| compound | symmetry | system | method | result |
|---|---|---|---|---|
| polar orthorhombic hafnia | - | vanadium hopping between interstitial positions, 5+ charge state | r²SCAN | migration energy along [0 0 1] 2.07 eV; (0 1 0) in-plane migration barrier (upper bound) 2.58 eV; E_m (3D, upper bound) 2.81 eV |
| hexagonal Zr5CuSn3 | P6_3/mcm, no. 193 | (0001) face, outermost layer a half layer of Zr2Cu, subsurface Zr3Sn3 | r²SCAN | WF 3.44 eV |
| monoclinic CrTiS4 | C2/m, no. 12 | - | r2SCAN+rVV10 | magnetic moment per atom 0.37 μB per atom |
| monoclinic GdP5 | P2_1/m, no. 11 | (10-1) face, outermost layer P, subsurface GdP2, from the bulk band edges | r²SCAN | electron affinity (EA) 4.61 eV |
| Li4TaNb3O12 | R3 | interstitial H | r2SCAN with HSE06 band edges | number of unpaired electrons in the +1 charge state 0.00; number of unpaired electrons in the 0 charge state 1; number of unpaired electrons in the -1 charge state 0.00 |
| ScAlCO | R-3m | (10-11) surface, ending in half a plane of Sc over O, from the bulk band edges | HSE06 | electron affinity (EA) 1.89 eV |
| tetragonal Ag2CdSnS4 | I-42m, no. 121 | substitutional vanadium impurity at the tin site | r2SCAN+rVV10 with HSE06 band edges | E_ZPL (electron capture, initial charge +1) 0.73 eV; Franck–Condon shift for electron capture at charge +1 0.22 eV; avg. phonon energy (e⁻ capture at q = +1) 40 meV; lower bound to the Huang-Rhys S factor for electron capture at a centre in charge state +1 5.5; classical ΔE_b for nonradiative electron capture at charge +1 0.30 eV; PL peak position for radiative electron capture by the +1 charge state 0.51 eV |